[HISS] AgInSe2 (Pna2_1), (100) slab, slab thickness = 14.6 Å (remark: doubtful: it includes the strain energy of another functional's geometry): γ_surf = 0.36 J m⁻²
[PBEsol] La4Y4Sc (I4/mmm), (001) slab, slab thickness = 5.1 Å: γ_surf = 0.92 J m⁻²
[r2SCAN+SOC] Sr6Pt2Au (P-31m), (11-20) slab, slab thickness = 3.7 Å (remark: doubtful: it includes the strain energy of another functional's geometry): γ_surf = 0.66 J m⁻²
[SOGGA] quaternary Heusler TiFeCoSn, (110) slab, slab thickness = 4.2 Å (remark: doubtful: it includes the strain energy of another functional's geometry): γ_surf = 2.09 J m⁻²